Calculated properties

| Formula | Symmetry | System | Functional | Remark | Result |
|---|---|---|---|---|---|
| silicon dangling bond bonded to three N with Sb substituted for the silicon atom, near the interface of Si3N4 on the polar faces of GaN | - | 5.1 Å into amorphous Si3N4 from interface 2 (N face, (000-1), of GaN) | HISS | one site in one model; a metastable level in HSE06; the carrier is trapped on other atoms nearby; the same calculation in HSE06 missed its lab check | (+1/0) charge transition level above the VBM of GaN 1.23 eV |
| thermal ALD of MoSi2 on Si-terminated hexagonal MoSi2(10-11) from Mo((CH3)3CN)2(N(CH3)2)2, then SiCl4, then H2 | - | doses: 10 Pa for 2 s then 100 Pa for 10 s then 100 Pa for 10 s, with 5 s purges | a mean-field microkinetic model on r2SCAN+rVV10//rev-vdW-DF2 (worse than guessing on published processes) | this model missed its lab check; growth from the precursor alone may be false; the model has no sink for the precursor's carbon, so any that stays limits growth; some by-products' volatility is assumed; saturation is unsure, as dense layers rebuild the surface; no growth of MoSi2, with solid Si3N4 favoured; that may be false, as this functional puts deposition too far uphill; a gap in growth may be false, as a full layer can jam in the model | net Mo gain per ALD cycle at a substrate temperature of 400 °C 0.00 atoms/nm²; net Si gain per ALD cycle at a substrate temperature of 400 °C 0.033 atoms/nm² |
| antipolar orthorhombic (Pbca) ZrO2 with Al on 3.12% of the cation sites and H on 1.56% of the anion sites | - | stress-free, one quasi-random Zr31AlO63H cell | HSE06 on r2SCAN+rVV10 geometries | not checked against measurements | offset of the highest occupied level from that of the polar Pca2_1 phase, aligned at the anions -0.06 eV; CBM position referenced to the CBM of the polar Pca21 phase, using anion alignment -0.05 eV |
| monoclinic gallia | - | Va_Ga-In_Ga complex, charge -2, spin 1/2, on the Ga site with 4 O at a mean 1.84 Å and the Ga site with 6 O at a mean 2.00 Å, about Cs symmetry, nucleus: In with 6 O at 2.08 to 2.23 Å, part of the defect, 6.8 Å from the atom with the most spin | HSE | the isotropic part lacks core polarization | A(¹¹⁵In) principal value (smallest in magnitude) -0.25 MHz; A(¹¹⁵In) principal value (second largest in magnitude) -0.37 MHz; principal ¹¹⁵In hyperfine coupling constant of largest magnitude -0.37 MHz |
| gaseous CI4 | - | name: tetraiodomethane | binary-encounter-Bethe (BEB) theory on G0W0 levels//ωB97X-D3(BJ) | not checked against measurements | electron kinetic energy at the ionisation cross-section peak (E_peak) 54 eV |
| H-terminated diamond(111), one H per top-layer C atom | - | etch step (*C)3CH + H2O(g) → (*C)2CH(OH) + *CH (H2O breaking the C-C back bond), 0.88 nm² surface cell | r2SCAN+rVV10 | its k-points omit Γ, so the gap may be too wide | pre-reaction highest occupied energy level of the slab with respect to vacuum -3.98 eV; slab conduction band minimum (CBM) including surface states, relative to vacuum, before reaction -0.59 eV |
| bare molybdenum (110) substrate | - | band of the antisymmetric W-F stretch of F bonded to Mo and W (mixed with the Mo-F stretch of F bonded to Mo and W; one mode per cell) at the reacting site after the step WF4* → WF3* + F* (earlier: WF6 dissociates at its bond to F, then the fragment gives F to the face), cell area 1.1 nm² | r2SCAN+rVV10 | such values missed their lab check in r2SCAN+rVV10; the product may have lower forms | ω_harm 495 1/cm |
| wurtzite aluminium nitride | - | Zn_Al defect, charge +1, spin 1, about Cs symmetry, nucleus: Zn with 4 N at 1.92 to 2.15 Å, part of the defect, 2.12 Å from the atom with the most spin | HSE | the isotropic part lacks core polarization | ⁶⁷Zn principal hyperfine coupling constant (smallest in magnitude) -65.8 MHz; ⁶⁷Zn HFC tensor eigenvalue of intermediate magnitude -67.6 MHz; principal component of A(⁶⁷Zn) with the largest absolute value -73.2 MHz |
| oxygen outdiffusion at the ruthenium (0001) surface | - | θ_O = 15.7 nm⁻² (9 atoms/cell), least-bound atom, IS: lowest minimum at depth 2.15–4.3 Å, FS: lowest subsurface minimum at depth ≤ 2.15 Å, rest of the adlayer still adsorbed | RPBE + harmonic transition-state theory on rescaled rev-vdW-DF2 geometries and vibrations | not checked against measurements | log₁₀ rate constant (s⁻¹) at 200 °C 1.0; log₁₀ rate constant (s⁻¹) at 300 °C 3.1; log₁₀ rate constant (s⁻¹) at 400 °C 4.6 |
| H interstitial in 1:2:4 (Ga:Sn:Zn) amorphous Ga-Sn-Zn oxide | - | - | DD-PBE0 | a learned potential made the glass; not checked against measurements | standard deviation among sites of the thermodynamic charge transition level (+1/-1) 0.25 eV; site-to-site standard deviation of the +1/-1 thermodynamic transition level, allowing any energy-lowering hop in each charge state 0.25 eV; site-to-site spread (1σ) in the (+1/-1) defect level with only the hydride included in charge state -1 0.18 eV |
| the aqueous cleavage of the Si-Si bond of Si(OH)3-Si(OH)3 (a cluster model of silicon) by HF2⁻ | - | 3 further explicit waters, etchant at 1 mol/L, associative path | LC-ωPBE-D3(BJ)/SMD//B3LYP-D4 | this method missed its lab check | ΔG_PC relative to isolated reactants (T = 25 °C) -120.3 kJ mol⁻¹ |
| fluorite calcium difluoride | - | H_i-Na_Ca complex, lowest-energy configuration for each charge state | HSE | not checked against measurements | defect relaxation volume in charge state +1 at E_F = E_VBM 7.8 Å^3; ΔV_rel (q = +1, E_F = E_C) 20.0 Å^3 |
| molybdenite (molybdenum(IV) sulfide) | P6_3/mmc | Re_Mo-C_S complex, 2H polytype, at the measured lattice, charge -1, atom: Mo with 1 C at 2.05 Å and 5 S at 2.41 to 2.42 Å, 2.1 Å from the defect | r²SCAN | - | Mo Bader charge q (ground state) 1.32 e; Bader charge difference Δq of Mo (defective minus pristine crystal) 0.06 e |
| amorphous indium hafnium oxide (In:Hf = 5:1 in atomic ratio) with interstitial hydrogen | - | structure 1, 155 atoms per cell | HSE | a learned potential made the glass; not checked against measurements; the RPA puts such levels lower in energy | position of the (+1/-1) defect level below the bottom of the conduction band (energetically most favourable site for each charge, hydride centres only at -1) -1.07 eV; E_CBM − ε(+1/-1), each charge state in its own ground-state site -0.67 eV |
| ordered Hf0.5Zr0.5O2 | Pc | W_Hf-La_Zr complex, polar orthorhombic phase, Hf and Zr in alternate (001) planes, charge -2, spin 3/2, about C1 symmetry, nucleus: Hf with 7 O at 2.04 to 2.25 Å, 3.41 Å from the atom with the most spin | PBEsol on HSE06 geometries | - | spin density integrated over the atom's Voronoi cell 0.016 electrons |
| alpha-Al2O3 | R-3c | Pt on Al's site, charge +2, spin 1/2, about C1 symmetry, nucleus: O with 4 Al at 1.85 to 2.00 Å, 3.49 Å from the atom with the most spin | r2SCAN on HSE06 geometries | - | quadrupolar coupling constant χ of oxygen-17 1.77 MHz; spin density integrated over the atom's Voronoi cell 0.038 electrons |